yttrium iron silicide (YFeSi) [P4/nmm, no. 129] by DFT (r2SCAN) => average on-site force constant of Y 121 N/m, average on-site force constant of Fe 120 N/m, average on-site force constant of Si 140 N/m
AgCuIn2Te4 [I-4] by r2SCAN+rVV10 => average on-site force constant of Ag 55 N/m, average on-site force constant of Cu 63 N/m, average on-site force constant of In 112 N/m, average on-site force constant of Te 115 N/m
zirconium ruthenium telluride (ZrRuTe) [F-43m, no. 216] by DFT (r2SCAN) => average on-site force constant of Zr 188 N/m, average on-site force constant of Ru 194 N/m, average on-site force constant of Te 182 N/m
orthorhombic cesium perchlorate by DFT (r2SCAN) => average on-site force constant of Cs 31 N/m, average on-site force constant of Cl 1319 N/m, average on-site force constant of O 342 N/m
thorium tin iodide (ThSnI6) [P-31c, no. 163] by r2SCAN+rVV10 => average on-site force constant of Th 149 N/m, average on-site force constant of Sn 48 N/m, average on-site force constant of I 45 N/m
erbium yttrium palladium telluride (Er2Y5Pd2Te2) [Imm2, no. 44] by DFT (r2SCAN) => average on-site force constant of Er 81 N/m, average on-site force constant of Y 79 N/m, average on-site force constant of Pd 62 N/m, average on-site force constant of Te 94 N/m
La1 P1 S1 [Pnma, no. 62] by DFT (r2SCAN) => average on-site force constant of La 138 N/m, average on-site force constant of P 96 N/m, average on-site force constant of S 103 N/m
CaIn2TiO6 [R3] by DFT (r2SCAN) => average on-site force constant of Ca 159 N/m, average on-site force constant of In 256 N/m, average on-site force constant of Ti 308 N/m, average on-site force constant of O 184 N/m
CdBeS2 [I-42d] by DFT (r2SCAN) => average on-site force constant of Cd 103 N/m, average on-site force constant of Be 123 N/m, average on-site force constant of S 156 N/m
manganese indium carbide (Mn3InC) [Pm-3m, no. 221] by DFT (r2SCAN) => average on-site force constant of Mn 143 N/m, average on-site force constant of In 112 N/m, average on-site force constant of C 215 N/m
C1 N2 Zr3 [Immm, no. 71] by DFT (r2SCAN) => average on-site force constant of Zr 230 N/m, average on-site force constant of C 223 N/m, average on-site force constant of N 175 N/m
I2 O8 Rb1 V1 [P-1, no. 2] by DFT (r2SCAN) => average on-site force constant of Rb 28 N/m, average on-site force constant of V 680 N/m, average on-site force constant of I 583 N/m, average on-site force constant of O 232 N/m
RbPdF3 [Pm-3m] by DFT (r2SCAN) => average on-site force constant of Rb 32 N/m, average on-site force constant of Pd 254 N/m, average on-site force constant of F 79 N/m
AlB2-type BaGa2 by DFT (r2SCAN) => average on-site force constant of Ba 47 N/m, average on-site force constant of Ga 75 N/m
Al1 Ga1 Mg1 Se1 Te3 [P1, no. 1] by r2SCAN+rVV10 => average on-site force constant of Mg 81 N/m, average on-site force constant of Ga 134 N/m, average on-site force constant of Al 145 N/m, average on-site force constant of Te 110 N/m, average on-site force constant of Se 117 N/m
Ag2 Ge1 Te3 [Cmc21, no. 36] by r2SCAN+rVV10 => average on-site force constant of Ag 53 N/m, average on-site force constant of Ge 148 N/m, average on-site force constant of Te 109 N/m
beta-barium tetraborate by DFT (r2SCAN) => average on-site force constant of Ba 130 N/m, average on-site force constant of B 486 N/m, average on-site force constant of O 402 N/m
MgWO4 [P2/c] by DFT (r2SCAN) => average on-site force constant of Mg 160 N/m, average on-site force constant of W 759 N/m, average on-site force constant of O 272 N/m
barium magnesium selenide (Ba2MgSe3) [Pnma, no. 62] by r2SCAN+rVV10 => average on-site force constant of Ba 68 N/m, average on-site force constant of Mg 97 N/m, average on-site force constant of Se 78 N/m
tetragonal BaNi2As2 [I4/mmm, no. 139] by DFT (r2SCAN) => average on-site force constant of Ba 57 N/m, average on-site force constant of Ni 101 N/m, average on-site force constant of As 134 N/m
Ba3Cr2MoO9 [P63/mmc] by r2SCAN+U => average on-site force constant of Ba 111 N/m, average on-site force constant of Cr 341 N/m, average on-site force constant of Mo 554 N/m, average on-site force constant of O 188 N/m
Mg1 N5 O2 P3 Sr1 [P21/c, no. 14] by DFT (r2SCAN) => average on-site force constant of Sr 84 N/m, average on-site force constant of Mg 160 N/m, average on-site force constant of P 829 N/m, average on-site force constant of O 308 N/m, average on-site force constant of N 452 N/m
strontium iron fluoride (Sr2FeF7) [P21/c, no. 14] by r2SCAN+U => average on-site force constant of Sr 128 N/m, average on-site force constant of Fe 279 N/m, average on-site force constant of F 102 N/m
calcium cobalt rhodium oxide (Ca3CoRhO6) [P-1, no. 2] by r2SCAN+U => average on-site force constant of Ca 116 N/m, average on-site force constant of Co 123 N/m, average on-site force constant of Rh 609 N/m, average on-site force constant of O 169 N/m